Task: estimate the transition-state theory on optB88-vdW//r2SCAN+rVV10 result for HfCl4 adsorbed on a full inhibitor layer of CF3COOH (bound by CF3COOH + NH2* → C2O2F3* + NH3; 3.4 per nm²), less one molecule per cell, on amorphous Si3N4, surface groups: 4.3 NH2/nm² + 4.3 NH/nm² (slab cell with a surface area of 1.16 nm²) (remark: not checked against measurements; one patch of a glass that a learned potential made; the slab has a lower form; with estimated vibrations).
Answer: Arrhenius desorption activation energy of the intact molecule at 250 °C 1.07 eV, decadic logarithm of the molecular desorption rate constant in s⁻¹ at 150 °C 5.5, decadic logarithm of the molecular desorption rate constant in s⁻¹ at 250 °C 7.9 and decadic logarithm of the molecular desorption rate constant in s⁻¹ at 350 °C 9.6

Task: estimate the transition-state theory on optB88-vdW//r2SCAN+rVV10 result for HfCl4 adsorbed on a full inhibitor layer of acetylacetone (enol) (bound by Hacac + OH* → C5H7O2* + H2O; 3.1 per nm²) on non-crystalline Ta2O5 with 4.7 surface OH groups per square nanometer (slab cell with a surface area of 1.27 nm²) (remark: not checked against measurements; one patch of a glass that a learned potential made; the slab has a lower form; with estimated vibrations).
Answer: Arrhenius desorption activation energy of the intact molecule at 250 °C 1.78 eV, decadic logarithm of the molecular desorption rate constant in s⁻¹ at 150 °C -3.4, decadic logarithm of the molecular desorption rate constant in s⁻¹ at 250 °C 0.7 and decadic logarithm of the molecular desorption rate constant in s⁻¹ at 350 °C 3.4